DFT (PBE) gives the (100) face of alpha-ThSi2-type lanthanum disilicide (4.3-Å-thick slab) a surface energy of 1.02 J/m2.
vdW-DF-cx predicts that the (110) face of Bi2La (Cmce) (9.2-Å-thick slab) has an electron work function of 3.14 eV.
HSE06@PBE predicts that an ultrathin sheet of SSeW (P-3m1) (3 layers thick) (remark: doubtful) has an ionization potential (IP) of 5.23 eV.
HSE06@PBE predicts that As-site Sb (next to 6 Ba and 3 Na) in ordered Na0.5Li0.5BaAs (P-62m) (1 out of 12) has a calculated max. energy gap near EF of 1.306 eV and a calculated HOMO-LUMO energy gap ΔEHL of 1.306 eV.
rev-vdW-DF2 predicts that Ge6Sb2Si10W9 (C2/m) (two widely spaced dopants) has an electronic DOS in a window of about ±0.4 eV centered on the Fermi energy of 0.255 states/eV per atom.
DFT (PBEsol) gives the (110) face of half-Heusler MnNiSb (8.3-Å-thick slab) a net magnetization of 1.33 μB/atom.
DFT (PBE) gives HfTiN (Pmn21) an electronic DOS in a window of about ±0.2 eV centered on the Fermi energy of 0.450 states/eV per atom.
r2SCAN meta-GGA gives ordered Hf0.25Ti0.75Si2 (C222) an electronic DOS in a window of about ±0.4 eV centered on the Fermi energy of 0.307 states/eV per atom.